r2SCAN run on monoclinic AuAl [P21/m], V_Au-V_Al divacancy, β = 92° (remark: this method missed its lab check on diffusion in compounds) finished: effective formation energy (stoichiometric crystal at 300 °C) = 1.35 eV
RPBE run on the Si adatom on Pd/Si-terminated Fe2P-type Pd2Si(10-10), ideal cut, lowest-energy termination (remark: not checked against measurements; the crystal distorts easily, so it may depend on the cell) finished: effective formation energy (against the bulk, stoichiometric crystal at 300 °C) = 0.69 eV
PBEsol run on cubic osmium monosilicide (OsSi) [Pm-3m], complex of one Os atom on an Si site and one Si vacancy (remark: the same calculation in r2SCAN missed its lab check on diffusion in compounds; uses lower magnetic states in which it wasn't relaxed) finished: effective formation energy (stoichiometric crystal at 300 °C) = 4.86 eV
PBEsol run on tetragonal zirconium trialuminide (Al3Zr) [I4/mmm], V_Al-V_Zr divacancy, Al3Zr-type structure (remark: the same calculation in r2SCAN missed its lab check on diffusion in compounds) finished: effective formation energy (stoichiometric crystal at 300 °C) = 3.10 eV
RPBE run on adsorbed Si atom on the mixed Si–Ti termination of C49-type TiSi2(001), unreconstructed (remark: not checked against measurements; this ideal face wouldn't be stable in equilibrium) finished: effective formation energy (against the bulk, stoichiometric crystal at 300 °C) = -0.54 eV
PBEsol run on cubic trimolybdenum silicide (Mo3Si) [Pm-3n], Mo vacancy (remark: the same calculation in r2SCAN missed its lab check on diffusion in compounds) finished: effective formation energy (stoichiometric crystal at 300 °C) = 2.13 eV
PBEsol run on the Ta vacancy on Si-terminated C40 TaSi2(10-12), ideal cut, lowest-energy termination (remark: not checked against measurements; uses lower magnetic states in which it wasn't relaxed; this ideal face wouldn't be stable in equilibrium) finished: effective formation energy (against the bulk, stoichiometric crystal at 300 °C) = 1.30 eV
r2SCAN run on Al8Mo3 [C2/m], interstitial Al, cell with β = 101° (remark: not checked against measurements) finished: effective formation energy (stoichiometric crystal at 300 °C) = 4.07 eV
r2SCAN run on Al vacancy on Al/Nb-terminated D022 Al3Nb(112), unreconstructed (remark: not checked against measurements; its lowest form is Nb vacancy plus Nb on Al's site; uses lower magnetic states in which it wasn't relaxed) finished: effective formation energy (against the bulk, stoichiometric crystal at 300 °C) = 1.53 eV
r2SCAN run on Cu2Al3 [P-3m1], Cu on Al's site paired with one Al vacancy (remark: this method missed its lab check on diffusion in compounds; its lowest form is Cu vacancy plus 2 × Cu on Al's site) finished: effective formation energy (stoichiometric crystal at 300 °C) = 0.50 eV
RPBE run on tetragonal ditantalum silicide (Ta2Si) [I4/mcm], Si self-interstitial (remark: not checked against measurements) finished: effective formation energy (stoichiometric crystal at 300 °C) = 4.97 eV
RPBE run on Ca vacancy on the Ca-terminated C15-Al2Ca(100) surface, without reconstruction, thermodynamically most stable termination (remark: not checked against measurements; this ideal face wouldn't be stable in equilibrium) finished: effective formation energy (against the bulk, stoichiometric crystal at 300 °C) = 0.08 eV
RPBE run on cubic platinum dialuminide (PtAl2) [Fm-3m], V_Pt-V_Al divacancy (remark: the same calculation in r2SCAN missed its lab check on diffusion in compounds) finished: effective formation energy (stoichiometric crystal at 300 °C) = 3.10 eV
PBEsol run on Ni surface vacancy on CsCl-structured NiAl(211) with mixed Al–Ni termination, unreconstructed (remark: not checked against measurements) finished: effective formation energy (against the bulk, stoichiometric crystal at 300 °C) = 0.17 eV
RPBE run on orthorhombic lutetium monosilicide (LuSi) [Cmcm], Si vacancy (remark: the same calculation in r2SCAN missed its lab check on diffusion in compounds) finished: effective formation energy (stoichiometric crystal at 300 °C) = 1.85 eV
PBEsol run on Al vacancy on Al/Cu-terminated θ-CuAl2(101), surface atoms displaced to the lowest-energy structure found in the as-cut cell (remark: not checked against measurements; its lowest form is Al vacancy plus Al on Cu's site plus Cu on Al's site; this form of the face wouldn't be stable in equilibrium) finished: effective formation energy (against the bulk, stoichiometric crystal at 300 °C) = 0.03 eV
PBEsol run on cubic OsAl [Pm-3m], complex of one Os atom on an Al site and one Al vacancy (remark: the same calculation in r2SCAN missed its lab check on diffusion in compounds; its lowest form is Os vacancy plus 2 × Os on Al's site) finished: effective formation energy (stoichiometric crystal at 300 °C) = 2.21 eV
PBEsol run on adsorbed Ti atom on Si/Ti-terminated Ti5Si3(10-11) (Mn5Si3 type), without reconstruction, thermodynamically most stable termination (remark: not checked against measurements; uses lower magnetic states in which it wasn't relaxed) finished: effective formation energy (against the bulk, stoichiometric crystal at 300 °C) = 0.16 eV
RPBE run on adsorbed Ti atom on Si/Ti-terminated TiSi(001) (FeB type), without reconstruction, thermodynamically most stable termination (remark: not checked against measurements; its lowest form is Ti on Si's site plus Si adatom; uses lower magnetic states in which it wasn't relaxed; this ideal face wouldn't be stable in equilibrium) finished: effective formation energy (against the bulk, stoichiometric crystal at 300 °C) = 1.44 eV
r2SCAN run on orthorhombic palladium monosilicide (PdSi) [Pnma], Si vacancy (remark: this method missed its lab check on diffusion in compounds) finished: effective formation energy (stoichiometric crystal at 300 °C) = 0.81 eV
PBEsol run on orthorhombic Al2Ti [Cmmm], Ti vacancy, axes labelled so that a is shorter than b (remark: the same calculation in r2SCAN missed its lab check on diffusion in compounds) finished: effective formation energy (stoichiometric crystal at 300 °C) = 1.42 eV
r2SCAN run on orthorhombic Ru2Si [Pnma], complex of one Si atom on an Ru site and one Ru vacancy (remark: this method missed its lab check on diffusion in compounds) finished: effective formation energy (stoichiometric crystal at 300 °C) = 2.22 eV
r2SCAN run on surface V_Ru on RuSi(110) (CsCl prototype, Ru/Si termination), unreconstructed (remark: not checked against measurements) finished: effective formation energy (against the bulk, stoichiometric crystal at 300 °C) = 0.19 eV
r2SCAN run on Al adatom on Al/Au-terminated fluorite AuAl2(110), unreconstructed (remark: not checked against measurements; this ideal face wouldn't be stable in equilibrium) finished: effective formation energy (against the bulk, stoichiometric crystal at 300 °C) = -0.04 eV
RPBE run on single zirconium adatom on the zirconium-terminated (110) face of CuAl2-structured Zr2Si, without reconstruction, thermodynamically most stable termination (remark: not checked against measurements; this ideal face wouldn't be stable in equilibrium) finished: effective formation energy (against the bulk, stoichiometric crystal at 300 °C) = 1.08 eV
RPBE run on tetragonal Re2Al [I4/mmm], Al vacancy (remark: the same calculation in r2SCAN missed its lab check on diffusion in compounds) finished: effective formation energy (stoichiometric crystal at 300 °C) = 2.63 eV
r2SCAN run on HfSi2 [Cmcm], Si on Hf's site paired with one Hf vacancy (remark: this method missed its lab check on diffusion in compounds) finished: effective formation energy (stoichiometric crystal at 300 °C) = 2.33 eV
PBEsol run on tetragonal titanium trialuminide (Al3Ti) [I4/mmm], Al vacancy, Al3Ti-type structure (remark: the same calculation in r2SCAN missed its lab check on diffusion in compounds) finished: effective formation energy (stoichiometric crystal at 300 °C) = 2.37 eV
r2SCAN run on single Al adatom on the Al-terminated (101) surface of D0_22-Al3Ta, without reconstruction, thermodynamically most stable termination (remark: not checked against measurements; this ideal face wouldn't be stable in equilibrium) finished: effective formation energy (against the bulk, stoichiometric crystal at 300 °C) = -0.47 eV
r2SCAN run on La adatom on ThSi2-structured LaSi2(101) with Si termination, unreconstructed (remark: not checked against measurements; its lowest form is Si vacancy plus Si adatom plus La adatom; a lower form of the defect may exist; another, rearranged cut of this plane is lower; this ideal face wouldn't be stable in equilibrium) finished: effective formation energy (against the bulk, stoichiometric crystal at 300 °C) = -0.20 eV
PBEsol run on NbSi2 [P6222], interstitial Si (remark: not checked against measurements) finished: effective formation energy (stoichiometric crystal at 300 °C) = 3.40 eV
RPBE run on cubic PtAl [P213], complex of one Pt atom on an Al site and one Al vacancy (remark: the same calculation in r2SCAN missed its lab check on diffusion in compounds) finished: effective formation energy (stoichiometric crystal at 300 °C) = 2.60 eV